According to r2SCAN+rVV10, a GaP(110)/SnS(100) junction has a work of separation of 0.45 J m⁻², a minimum distance across the interface d_min of 2.31 Å and an interface dipole of 1.19 eV.

At the r2SCAN+rVV10 level, an InF3(0001)/Si2N2O(010) junction shows a work of separation of 1.72 J m⁻², a minimum distance across the interface d_min of 1.61 Å and an interface dipole of -0.22 eV.

According to r2SCAN+rVV10, a CsGeI3(11-20)/In2O3(110) junction has a work of separation of 0.64 J m⁻², a minimum distance across the interface d_min of 1.80 Å and an interface dipole of 1.00 eV.

At the r2SCAN+rVV10 level, a Cr2AlC(0001)/hexagonal Si3N4(0001) junction (remark: this method failed a lab check: work of separation) shows a work of separation of 4.11 J m⁻².

According to r2SCAN+rVV10, Fm-3m BaTe(100) on I-42d CuGaTe2(110) has a work of separation of 0.34 J m⁻², a minimum distance across the interface d_min of 2.67 Å and an interface dipole of -1.15 eV.

According to r2SCAN+rVV10, an InGaP2(100) [zincblende (110)]/SiSe2(010) junction has a work of separation of 0.19 J m⁻², a minimum distance across the interface d_min of 3.38 Å and an interface dipole of 0.33 eV.

At the r2SCAN+rVV10 level, the Zn(0001)/Al-ended Ta2AlC(0001) interface shows a work of separation of 1.85 J m⁻², a metal–substrate work of adhesion Wa (not exceeding 2σ_metal) of 1.15 J m⁻², a θc of 0 ° and an interfacial spacing d of 2.42 Å.

At the r2SCAN+rVV10 level, a Cd2GeAs4(100)/SnSe2(0001) junction shows a work of separation of 0.50 J m⁻², a minimum distance across the interface d_min of 2.93 Å and an interface dipole of -0.75 eV.

At the r2SCAN+rVV10 level, a Ni3N(0001)/BP(110) junction (remark: this method failed a lab check: work of separation) shows a work of separation of 3.40 J m⁻².

According to r2SCAN+rVV10, Pnma Sb2S3(100) on Cc Cu2SiSe3(010) has a work of separation of 0.31 J m⁻², a minimum distance across the interface d_min of 2.24 Å and an interface dipole of -0.82 eV.

At the r2SCAN+rVV10 level, the Au(111)/Mo2N(001) interface shows a work of separation of 2.70 J m⁻², a metal–substrate work of adhesion Wa (not exceeding 2σ_metal) of 2.45 J m⁻², a θc of 0 ° and an interfacial spacing d of 2.33 Å.

At the r2SCAN+rVV10 level, P21/m Pt6Si5(001) on I41/amd LuVO4(100) (remark: this method failed a lab check: work of separation) shows a work of separation of 1.08 J m⁻².